Calculated properties

## H-terminated Ge(110) (one H per surface Ge atom), etch step (*Ge)(*GeH)2Ge• + CHF3(g) → (*Ge)(*GeH)2GeF + CHF2(g) (the dangling bond taking F from CHF3), simulation box with 1.36 nm² in-plane area
r²SCAN+rVV10 results
zero-point contribution to the activation barrier measured from the adsorbed reactant: -0.10 eV
ΔE_ZPE of the transition state vs. separated reactants: -0.08 eV
vibrational zero-point correction to ΔE_ads of the unreacted molecule: 0.02 eV
ZPE contribution to the overall reaction energy (reactants and products both separated): -0.10 eV